DFT results

## CaCsP (P4/nmm, #129)
r2SCAN meta-GGA results
remark: doubtful
directional harmonic mean hole mass ⟨1/mh*⟩⁻¹: 1.241 m0